Calculated properties

When tetragonal MnFe2CuN (space group No. 123) is calculated with DFT-r2SCAN, the interband ε_2 at 0.5 eV is 40, the interband ε_2 at 0.75 eV is 23, the interband ε_2 at 1 eV is 22, the interband ε_2 at 1.25 eV is 20, the interband ε_2 at 1.5 eV is 17 and the interband ε_2 at 2 eV is 18.